DFT results

Q: What does RPBE + defect scattering theory give for an Au substitutional in Al (Fm-3m, #225)?
A: The residual resistivity per atomic percent in the dilute limit is 1.50 μΩ cm per at.%.